Calculated properties

| compound | space group | functional | electrons per atom (filled shells, Cu 3d) | band centre from the Fermi level (filled shells, Cu 3d) [eV] | electrons per atom (filled shells, Sn 5s) | band centre from the Fermi level (filled shells, Sn 5s) [eV] | electrons per atom (filled shells, Sn 5p) | electrons per atom (filled shells, Te 5s) |
|---|---|---|---|---|---|---|---|---|
| tetragonal Cu$_2$SnTe$_4$ (copper tin telluride) | I-42m | r²SCAN+rVV10 | 9.7 | -2.73 | 1.4 | -7.86 | 2.3 | 1.8 |